Task: estimate the hybrid DFT (HSE06) result for trigonal Co2AgAl (P3m1).
Answer: net magnetic moment 1.03 μB/atom

Task: estimate the DFT (r2SCAN) result for trigonal Ni3CuAl2 (P3m1).
Answer: net magnetic moment 0.13 μB/atom

Task: estimate the DFT (r2SCAN) result for Mn2InGa (P4/mmm) (on the lattice of Ti2InGa).
Answer: net magnetic moment 1.88 μB/atom

Q: What does LDA+SOC give for tetragonal FePdPt2 (P4/mmm) (uniaxial strain ∥ [110]: +1.5%)?
A: The net magnetic moment is 1.01 μB/atom.

Q: What does HSE03 give for Fe3GaAl2 (P4/mmm) (remark: doubtful: it relaxed to a cell whose proportions differ from the given one's by over 8%)?
A: The net magnetic moment is 1.34 μB/atom.

Q: What does DFT (LDA) give for orthorhombic Ta2FeCoNi4 (Cmmm)?
A: The net magnetic moment is 0.24 μB/atom.

Q: What does r2SCAN+rVV10 give for rhombohedral Hf2CrMn3 (R-3m) (uniaxial strain ∥ [1-100]: -1.5%) (remark: doubtful)?
A: The net magnetic moment is 0.57 μB/atom.

Q: What does DFT (PBEsol) give for orthorhombic Co3Ga2Ge (Cmmm) (shear strain of +1.2% between the [100] and [001] directions)?
A: The net magnetic moment is 0.24 μB/atom.

Q: What does DFT (PBEsol) give for rhombohedral MnFeO3 (R3)?
A: The net magnetic moment is 0.68 μB/atom.

Task: estimate the PBEsol+SOC result for Hf2TaVS4Se4 (C2/m).
Answer: net magnetic moment 0.15 μB/atom

Q: What does DFT (LDA) give for trigonal LiRuF6 (P312) ((0001)-plane biaxial strain: +2.4%)?
A: The net magnetic moment is 0.38 μB/atom.

Q: What does vdW-DF2 give for cubic Ba2MnTeO6 (Fm-3m) (remark: not the ground state)?
A: The net magnetic moment is 0.49 μB/atom.

Task: estimate the optB88-vdW result for hexagonal TiAg3 (P63/mmc) ((0001)-plane biaxial strain: -2%).
Answer: net magnetic moment 0.26 μB/atom

Q: What does DFT (r2SCAN) give for tetragonal Ti3Mn2Fe (P4/mmm) ((001)-plane biaxial strain: -1.5%) (remark: doubtful)?
A: The net magnetic moment is 0.26 μB/atom.

Q: What does DSH give for monoclinic Cd2MnI5Cl (Cm) (uniaxial strain ∥ [100]: -1.5%)?
A: The net magnetic moment is 0.56 μB/atom.

Q: What does hybrid DFT (HSE06) give for trigonal Hf3V2CN4 (P3m1)?
A: The net magnetic moment is 0.27 μB/atom.

Q: What does MS0 give for tetragonal Co2PdPt5 (I4/mmm) (uniaxial strain ∥ [001]: +2.4%)?
A: The net magnetic moment is 0.79 μB/atom.

Q: What does DFT (r2SCAN) give for tetragonal SrCr2C2 (I4/mmm) (+1% (001) biaxial strain, out-of-plane dimension fixed)?
A: The net magnetic moment is 0.82 μB/atom.

Q: What does optB86b-vdW give for rhombohedral ScNiF6 (R-3)?
A: The net magnetic moment is 0.12 μB/atom.

Q: What does LDA+U give for tetragonal PdFeOTe (P4/nmm) (at a pressure of 4.5 GPa)?
A: The net magnetic moment is 1.02 μB/atom.

Task: estimate the rMS-RPBEl result for tetragonal LuCoPO (P4/nmm) (+1.5% (001) biaxial strain, out-of-plane dimension fixed).
Answer: net magnetic moment 0.13 μB/atom

Task: estimate the PBEsol+SOC result for trigonal nickel monoxide (P3m1).
Answer: net magnetic moment 0.89 μB/atom

Q: What does LDA (VWN) give for cubic MnRh2Sb (Fm-3m) (fixed MnCo2Sb cell)?
A: The net magnetic moment is 1.05 μB/atom.

Q: What does r2SCAN+SOC give for trigonal Fe3Al2Sn (P-3m1)?
A: The net magnetic moment is 1.00 μB/atom.

Task: estimate the DFT (PBEsol) result for orthorhombic PrInSe2 (Amm2).
Answer: net magnetic moment 0.52 μB/atom

Task: estimate the DFT (r2SCAN) result for tetragonal Ti4CoPd (P4/mmm).
Answer: net magnetic moment 0.10 μB/atom

Task: estimate the LDA (VWN) result for monoclinic vanadium dichloride (C2/m).
Answer: net magnetic moment 0.00 μB/atom

Task: estimate the LAK result for trigonal VMoSSe3 (P3m1).
Answer: net magnetic moment 0.17 μB/atom

Q: What does mBEEF give for Ni3Ga (Pm-3m)?
A: The net magnetic moment is 0.25 μB/atom.
In experiments on Ni3Ga (Pm-3m), the saturation moment per atom is 0.122 μB (doped with 1 at.% Fe; printed per Fe atom, magnetization).

Task: estimate the HSE03 result for FeAlH6 (R-3).
Answer: net magnetic moment 0.12 μB/atom

Task: estimate the AM05 result for tetragonal TiNb2Mn3 (P4/mmm) (uniaxial strain ∥ [100]: -1%).
Answer: net magnetic moment 0.07 μB/atom

Task: estimate the WC result for cubic Ti4N (Pm-3m) (fixed Zr4N cell).
Answer: net magnetic moment 0.00 μB/atom